## C (Fd-3m), boron–tin complex (B_C–Sn_C), q = +1, C3v
HSE06 at r2SCAN's lattice results
average B–C bond length over 3 bonds to the defect B: 1.530 Å